Simulation summary

At the PBEsol level, V2CrMo (space group P4/mmm) shows an elastic stiffness coefficient c13 of 154.9 GPa, an elastic stiffness coefficient c33 of 404.7 GPa, an elastic stiffness coefficient c44 of 49.45 GPa, a Poisson's ratio (Hill) of 0.361, a v_L (polycrystal) of 6.489 km/s and a speed of sound (shear waves, polycrystal) of 3.027 km/s.
At the LDA level, AgIrS2 (space group P-3m1, No. 164) (remark: doubtful: it relaxed to a cell whose proportions differ from the given one's by over 8%) shows an elastic stiffness coefficient c13 of 103.5 GPa, an elastic stiffness coefficient c33 of 169.1 GPa, an elastic stiffness coefficient c44 of 2.12 GPa and a Poisson's ratio (Hill) of 0.442.
At the PBEsol level, indium monoxide (space group P41212, No. 92) shows an elastic stiffness coefficient c13 of 54.59 GPa, an elastic stiffness coefficient c33 of 128.6 GPa, an elastic stiffness coefficient c44 of 21.04 GPa and a Poisson's ratio (Hill) of 0.367.
At the PBEsol level, AsC2Mn4Ni (space group P-6m2, No. 187) shows an elastic stiffness coefficient c13 of 146.0 GPa, an elastic stiffness coefficient c33 of 301.9 GPa, an elastic stiffness coefficient c44 of 85.18 GPa, a highest spin magnetic moment among all atomic sites of 2.060 Bohr magnetons, a Poisson's ratio (Hill) of 0.299 and a v_L (polycrystal) of 6.173 km/s.